compound	space group	system	expt.	functional	result
gallium nitride	-	+3% biaxial strain in the (0001) plane, other dimensions held	unstrained GaN (wurtzite, P63mc): static permittivity = 8.9 (298 K)	DFT-PBEsol	static dielectric constant ε0 11.6
GeSi₂N₄	No. 6	-2% biaxial strain in the (001) plane	-	DFT-PBE	a 7.654 Å; unit-cell parameter b 2.935 Å; unit-cell parameter c 7.886 Å; density ρ 3.950 g/cc; ⟨dNN⟩ 1.753 Å; distance from germanium to the closest atom in its first coordination shell 1.810 Å
In₂GaPSb₂	No. 156	-	-	DFT-PBE	elastic stiffness constant C44 22.27 GPa; Poisson's ratio from the Hill-averaged bulk and shear moduli 0.270; estimated Vickers hardness (empirical correlation) 3.685 GPa; longitudinal sound velocity vl (polycrystalline) 3.897 km s⁻¹; polycrystalline transverse sound velocity 2.188 km s⁻¹; Debye temperature from elastic constants 230.4 K
ordered AgIn₀.₅Ga₀.₅Se₂	No. 82	+2.4% biaxial strain in the (110) plane, other dimensions held	-	DFT-PBEsol	⟨dNN⟩ 2.535 Å; distance from gallium to the closest atom in its first coordination shell 2.468 Å; first-shell Ga bond distance (max.) 2.476 Å